RPBE predicts that CoSi2 (space group Fm-3m) (CaF2-type, under pure shear stress on (111) along [-1-12]) has a true stress in shear at 1.4% strain of 0.68 GPa, a true stress in shear at 3.5% strain of 1.64 GPa, a true stress in shear at 7% strain of 3.03 GPa and a true stress in shear at 10.5% strain of 4.14 GPa.

ωB97M-V//r2SCAN+rVV10 gives the etch step *TiCl + HCl(g) → *TiCl-Cl + H (on 1 O) (HCl splitting its H-Cl bond; once the site has reacted with 1 HCl) on anatase TiO2(101) without adsorbates (1.16 nm² supercell) (remark: not checked against measurements; other bonds change too; the product isn't quite the equation's) a reaction energy ΔEr from the isolated reactants to the product of -1.07 eV.

ωB97M-V//ωB97X-D3(BJ) gives gaseous CH2ClCH2Cl (name: 1,2-dichloroethane) an ionization energy without geometry relaxation of 11.20 eV and an adiabatic IP of 10.54 eV.

transition-state theory on CCSD(T)//PBE0-D3(BJ) gives the gas-phase reaction Ga(OEt)3 + H2S → Ga(OEt)2(SH) + EtOH (remark: not checked against measurements; the reactants first form a complex; the barrier from the reactants' complex may be much higher) a log10 k_eff (s⁻¹) per molecule at 100 Pa co-reactant pressure and 200 °C of 3.8, a log10 k_eff (s⁻¹) per molecule at 100 Pa co-reactant pressure and 300 °C of 3.5 and a log10 k_eff (s⁻¹) per molecule at 100 Pa co-reactant pressure and 400 °C of 3.3.

r2SCAN+rVV10 predicts that a free-standing (111) slab of monoclinic (P21/c) HfO2 with 5 cation layers (surface loading of 1 HF for every 49 Å² of each face) (remark: not checked against measurements) has an ECoN in cation layer 1 from the surface (mean of both sides) of 5.9, an ECoN in cation layer 2 from the surface (mean of both sides) of 6.6 and an ECoN in cation layer 3 from the surface (mean of both sides) of 6.8.

collision-limit rate theory on r2SCAN-D4//ωB97X-D3(BJ) predicts that the protonolysis channel of the gas-phase AlCl3 + CH3CH(CH3)OH reaction leading to Al(CH3CH(CH3)O)Cl2 + HCl (remark: the same calculation in ωB97M-V missed its lab check on rates; no saddle was found, and the real rate may be far lower; the pair may be trapped as a complex) has a base-10 logarithm of an upper limit to the limiting high-pressure rate constant k∞ in cm³ molecule⁻¹ s⁻¹ at 100 °C of -12.5, a base-10 logarithm of an upper limit to the limiting high-pressure rate constant k∞ in cm³ molecule⁻¹ s⁻¹ at 200 °C of -12.2, a base-10 logarithm of an upper limit to the limiting high-pressure rate constant k∞ in cm³ molecule⁻¹ s⁻¹ at 300 °C of -12.0 and a base-10 logarithm of an upper limit to the limiting high-pressure rate constant k∞ in cm³ molecule⁻¹ s⁻¹ at 400 °C of -11.8.

B2GP-PLYP-D3(BJ)//ωB97X-D3(BJ) predicts that the gas-phase dissociative ionization e⁻ + TeF6 → TeF5⁺ + F + 2 e⁻ (remark: not checked against measurements) has a thermodynamic threshold (T = 0 K) of 14.92 eV.

r2SCAN+rVV10 predicts that wurtzite ZnO with 16.7% Sr on the cation sublattice (unstressed single-domain crystal, disorder represented by a single Zn40Sr8O48 quasirandom cell) (remark: this method missed its lab check) has a d33 of 19.8 pm/V, a d31 of -9.4 pm/V, a d15 of -16.7 pm/V and a clamped-film piezoelectric coefficient d33,f along c of 8.33 pm/V.

rev-vdW-DF2 gives the Ni(CH2CHCH2)(CH2CHCH)* fragmentation step giving Ni(CH2CHCH2)* + CH2CHCH* on a NiAl(110) slab with an Al/Ni mixed termination (remark: this method puts whole depositions too far uphill) a reaction energy with each species adsorbed separately of 0.20 eV.

LAK on r2SCAN geometries gives an In atom (bonded to 6 O; 3.07 Å from the defect) at interstitial H (charge -1; as H on metal; nearest metals Zn at 1.6 Å, Zn at 1.9 Å, Zn at 2.8 Å, Zn at 3.0 Å and In at 3.1 Å) in amorphous In-Ga-Zn-O (In:Ga:Zn = 2:1:3) (remark: such values missed their lab check, which had only other elements; a learned potential made the glass; the structure isn't a minimum in HSE06; usually not the lowest form at this charge) a ¹¹⁵In quadrupolar coupling constant C_Q of -237 MHz.

ωB97M-V//ωB97X-D3(BJ) predicts that the gas-phase unimolecular decomposition of the IrI(CO)3 cation to Ir(CO)3 + I⁺ (remark: not checked against measurements; includes a large, rough spin-orbit shift) has a dissociation energy D_0 of 4.71 eV.

PBEsol predicts that the clean ZrN(100) surface with an adsorbed Rh_2 cluster (lowest-energy isomer identified, without surface reaction) (remark: the same calculation in r2SCAN+rVV10 missed its lab check) has an energy gain per atom on clustering of isolated adatoms (positive if clustering is favourable) of 0.32 eV, a single-atom removal energy, referenced to an isolated adatom on the surface of 0.65 eV, a formation energy per metal atom (reference: bulk metal) of 1.12 eV and a cluster binding energy per atom with respect to atoms in vacuum (> 0 if bound) of 5.56 eV.

transition-state theory on rev-vdW-DF2//r2SCAN+rVV10 predicts that the reaction Hf(NEtMe)4 → Hf(NEtMe)3* + NEtMe* (with further changes of bonds, opening one of the surface's Si-O bonds; Hf(NEtMe)4 = tetrakis(ethylmethylamido)hafnium) on SiO2 (amorphous, dried, strained exposed Si, 1.4 free OH/nm²) (at a gas pressure of 10 Pa, in a 1.45 nm² simulation cell) (remark: this method missed its lab check on sticking probabilities; a higher saddle may lie on the way; an upper limit; no saddle was found; one patch of a glass that a learned potential made; other bonds change too; the slab has a lower form) has a lg(r_net / s⁻¹) per site, competing pathways excluded, T = 150 °C of 4.1, a lg(r_net / s⁻¹) per site, competing pathways excluded, T = 250 °C of 4.1, a lg(r_net / s⁻¹) per site, competing pathways excluded, T = 350 °C of 4.0 and a lg(r_net / s⁻¹) per site, competing pathways excluded, T = 450 °C of 4.0.

r2SCAN on PBEsol geometries gives random substitution of nitrogen by carbon in NTi (space group Fm-3m) (5.8 defects per 100 lattice sites, i.e. 12% of the N sublattice) an approximate relative contribution of titanium to the PDOS at EF of 89 %, an approximate relative contribution of nitrogen to the PDOS at EF of 10 % and an approximate relative contribution of carbon to the PDOS at EF of 1 %.

r2SCAN-D4/SMD//B3LYP-D4 predicts that the aqueous scission of the silicon–oxygen bond in SiF3-OSi(OH)2F (a molecular model for SiO2) by HF in the presence of H3O⁺ (associative reaction path, 1 M etchant as a preformed complex, 3 added explicit waters) (remark: this method missed its lab check; the change with temperature is unreliable) has a common logarithm of the transition-state theory (TST) rate per bond per second with 1 molar pre-associated etchant at 80 °C of 4.7.

ωB97X-D3(BJ) gives the reactant complex of the gas-phase ligand exchange MoCp(CO)2(NO) + AlH3 → MoH(CO)2(NO) + AlH2Cp (singlet) an aluminum–carbon distance for the bond that the reaction forms of 3.99 angstrom and a MBO of the Al–C bond that forms in the reaction of 0.00.

RPBE//rev-vdW-DF2 predicts that the reaction SiH2OCH(CH2N(CH3)2)(CH3)* → SiHOCH(CH2N(CH3)2)(CH3)* + H* on Ni/Si-terminated NiSi(010) (axes b < a < c) (remark: not checked against measurements) has a reaction energy with each species adsorbed separately of -0.55 eV.

optB86b-vdW on r2SCAN geometries gives Al migration by the vacancy mechanism in TaC (space group Fm-3m) (on C's site, paired with a vacancy of C) (remark: not checked against measurements) a solute–vacancy binding energy (positive = attractive) of 0.16 eV.

LC-ωPBE-D3(BJ)/SMD//B3LYP-D4 predicts that the aqueous cleavage of the Si-C bond of Si(OH)3-CH3 (a cluster model of a low-k organosilicate) by water (3 further explicit waters, in pure water, associative path) (remark: this method missed its lab check; in ωB97M-V/SMD it lies below a neighboring minimum, so is no barrier from that side) has a Gibbs free energy of the first transition state (Si-O bond formation and 2 H transfers) relative to the separated reactants at 25 °C of 109.9 kJ mol⁻¹.

BEEF-vdW on rescaled rev-vdW-DF2 geometries gives Zn in place of one Co atom 4.3 Å below the Co/Si-terminated CoSi(100) surface (remark: the same calculation in rev-vdW-DF2 missed its lab check on pure metals; the clean slab may be magnetic) a Zn-for-Co substitutional energy E_subst (reference states: pure solid Zn, pure ferromagnetic solid Co) of 2.09 eV.

ωB97M-V/SMD//B3LYP-D4 predicts that the intermediate in the aqueous cleavage of the Ge-N bond of Ge(OH)3-NHGe(OH)3 (a cluster model of the oxidised surface of a nitride of Ge) by HF with H3O⁺ (3 further explicit waters, etchant at 1 mol/L, its parts already together, associative path; at this point: adduct) has a Ge-N WBO (bond to leaving group) of 0.46, a charge of the central Ge in Knizia's intrinsic atomic orbital scheme of 1.76 e, a charge of the departing N atom in the intrinsic atomic orbital basis of -0.88 e and a new-bond Ge–F Wiberg index of 0.52.

BEEF-vdW on rescaled rev-vdW-DF2 geometries gives a single P_Al defect 2.8 Å beneath the Al-terminated RuAl(100) surface (remark: the same calculation in rev-vdW-DF2 missed its lab check on pure metals) an E_subst for P replacing Al, with μ(P) = E(PH3, gas) − (3/2)E(H2, gas) and μ(Al) = E(solid Al) per atom of 0.19 eV and an energy of segregation from the corresponding site 5.8 Å deep to this site (negative if favorable) of 0.38 eV.

B2GP-PLYP-D3(BJ)//ωB97X-D3(BJ) predicts that the gas-phase dissociation Ti(CH2SiMe3)Cl3 → TiCl3 + CH2SiMe3 (remark: not checked against measurements) has a bond cleavage energy at 0 K of 2.59 eV.

RPBE//rev-vdW-DF2 gives the surface reaction H2O* + F* → HF* + OH* on the Al-terminated (001) surface of θ-CuAl2 (remark: a lower minimum lies just before the saddle; the top lies below the separated reactants or products) an Ea relative to separately adsorbed reactants of 0.69 eV.

LAK on r2SCAN geometries predicts that a Zn atom (bonded to 4 O at 1.94 to 2.03 Å) in amorphous In-Zn-O with In:Zn = 1:3 (defect-free, melt-quenched sample 3) (remark: such values missed their lab check; a learned potential made the glass) has a QCC C_Q for Zn-67 of 35.2 MHz.

ωB97M-V/SMD//B3LYP-D4 predicts that the third transition state in the aqueous cleavage of the Si-O bond of Si(OSiH3)2(NH2)-OSiH3 (a cluster model of silicon oxynitride) by acid hydrolysis with H3O⁺ (3 further explicit waters, etchant at 1 mol/L, associative path; at this point: H transfer) has a Si-O WBO (bond to leaving group) of 0.45, a charge of the central Si in Knizia's intrinsic atomic orbital scheme of 1.86 e and a charge of the departing O atom in the intrinsic atomic orbital basis of -0.90 e.

HSE06 gives N on the O site (N_O) in alpha-Al2O3 (space group R-3c) (charge +2, spin 1/2, about C1 symmetry, nucleus: O with 1 N at 1.44 Å and 3 Al at 1.86 to 2.15 Å, 1.44 Å from the atom with the most spin) a smallest-magnitude principal value of the ¹⁷O hyperfine tensor of 4.98 MHz, an intermediate-magnitude principal value of the ¹⁷O hyperfine tensor of 9.78 MHz, a ¹⁷O principal hyperfine coupling constant (largest in magnitude) of -33.7 MHz and a core correction A1c to the ¹⁷O Fermi-contact hyperfine coupling of 7.67 MHz.

ωB97M-V//ωB97X-D3(BJ) predicts that the gas-phase dissociation MoO2(Me-amd)2⁺ → MoO(Me-amd)2 + O⁺ (Me-amd: N,N'-dimethylacetamidinato) (remark: not checked against measurements) has a dissociation energy D_0 of 11.19 eV.

r2SCAN+rVV10 with HSE06 band edges predicts that Li on the In site (Li_In) in AsIn (remark: a further charge may be stable; this method missed its lab check) has a maximum stable charge state of 0.00 e and a lower end of the stable charge-state range of -2 e.

CCSD(T)//ωB97X-D3(BJ) gives the gas-phase dissociative ionization e⁻ + CoO2 → CoO + O⁺ + 2 e⁻ (remark: not checked against measurements; a ground state's spin is unsure) a thermodynamic threshold (T = 0 K) of 16.78 eV.

r2SCAN+rVV10 gives the removal of one surface atom as ZnF2(g) on initially clean amorphous InGaZnO4 with 1.7 O atoms per nm² each replaced by 2 F (1.16 nm² supercell) (remark: not checked against measurements; an upper bound; one patch of a glass that a learned potential made) a lowest-energy removal cost among the sites examined, any ligands taken off the surface of 4.23 eV.

PBE0-D3(BJ)/SMD//B3LYP-D4 gives the aqueous reaction H2O + H16GeSi9 (SMILES [SiH2]1[SiH]2[SiH2][SiH]3[SiH2][SiH]1[SiH2][GeH]([SiH2]2)[SiH2]3) → H18GeOSi9 (SMILES [OH][GeH]1[SiH2][SiH]2[SiH2][SiH]([SiH3])[SiH2][SiH]([SiH2]2)[SiH2]1) (undissociated molecules at 1 mol/L in pure water, no explicit solvent) (remark: checked against only a few measurements) a ΔG_rxn at 25 °C of 53.4 kJ mol⁻¹.